First-principles data

| Crystal | Symmetry | Functional | Result |
|---|---|---|---|
| Sc₅BiTe₄ | Immm | BLYP | N(E) within ~0.2 eV of E_F 0.877 states/eV per atom |
| B1 ScSb | - | r2SCAN meta-GGA | N(E) within ~0.2 eV of E_F 0.145 states/eV per atom; shear modulus (VRH average) 40.90 GPa; Young's modulus (Voigt–Reuss–Hill average) 102.8 GPa; C11 160.3 GPa; C12 25.70 GPa; C44 28.96 GPa |